triclinic Ca3MgNb2N6 (P1, no. 1) by HSE06 (remark: doubtful: it includes the strain energy of another functional's geometry) -> energy relative to the composition-weighted average of Ca2NbN3 and Mg2NbN3 in their C2/c forms 25.95 meV/atom